First-principles data

[r²SCAN molecular dynamics] hydrogen-terminated silicon (110) surface (one H per topmost atom) after replacing 2.4 hydrogen atoms per square nanometer with fluorine, recoil ejection of F from the surface, single recoil event of 7.028 eV, outermost F knocked outward at 0° to the surface normal, 1 F-Si bond to the substrate, 1.25 nm² supercell at 0 K: potential energy gain after 6.6 fs = 1.32 eV, potential energy gain after 14.26 fs = 2.87 eV, potential energy gain after 23.14 fs = 4.01 eV, potential energy gain after 33.64 fs = 4.84 eV, potential energy gain after 47.14 fs = 5.48 eV, potential energy gain after 62.14 fs = 5.75 eV
[r²SCAN molecular dynamics] hydroxylated monoclinic HfO2(-111) with 2.3 singly coordinated and 2.3 bridging OH per nm², after OH-for-F exchange at 4.6 per nm², one impact of a neutral 25 eV Ar atom, incidence normal to the surface, impact site 0.1 Å from the uppermost Hf atom, passing 1.88 Å from F sitting 0.6 Å above the top and 0.10 Å from Hf sitting 0.4 Å below the top, target at 0 K, depths relative to the host's topmost atom, positive down (remark: the total energy wasn't well conserved; one trajectory, not a mean): potential energy gain after 1.2 fs = -0.02 eV, potential energy gain after 7.1 fs = -0.06 eV, potential energy gain after 13 fs = -0.06 eV, potential energy gain after 18.9 fs = 0.57 eV, potential energy gain after 24.9 fs = 7.28 eV, potential energy gain after 30 fs = 20.72 eV